First-principles data

[r2SCAN meta-GGA] an As vacancy near the interface of Al2O3 on As-terminated In0.5Ga0.5As(001), 3.8 Å into the In0.5Ga0.5As from interface 1, the upper As-terminated (001) face of In0.5Ga0.5As against Al2O3, at a site bonded to 2 Ga + 2 In (remark: one site in one model; one charge is only metastable; the defect moves or rebonds away from this site; includes a wider rearrangement of the stack; not converged with the cell's size; the same calculation in HSE06 missed its lab check): E_t − E_v (-1/-3), In₀.₅Ga₀.₅As = 0.33 eV
[HSE06 hybrid DFT] gallium vacancy in the vicinity of the interface between a pseudomorphic In₀.₅Ga₀.₅As layer and InP(001), interface 1, 5.2 Å into In₀.₅Ga₀.₅As, 4×As coordination (remark: one site in one model; one charge is only metastable; the defect moves or rebonds away from this site; not converged with the cell's size; this method missed its lab check): E_t − E_v (+3/+1), In₀.₅Ga₀.₅As = -0.17 eV, depth of the (+3/+1) level below the In₀.₅Ga₀.₅As conduction band minimum = 0.69 eV, E_t − E_v (+3/+1), InP = 0.29 eV, depth of the (+3/+1) level below the InP conduction band minimum = 1.03 eV, E_t − E_v (+2/+1), In₀.₅Ga₀.₅As = -0.51 eV, depth of the (+2/+1) level below the In₀.₅Ga₀.₅As conduction band minimum = 1.02 eV